DFT results

Zr2CuZn6, thin (0001)-oriented layer, film thickness ~11 Å, plane indexed on the ordered lattice, Ag replacing the outermost Zn atoms; N12; WF: 4.06 eV
(100) NiAuSn6 surface (#12), 9.4 Å thick film; DFT (PBEsol); WF: 4.24 eV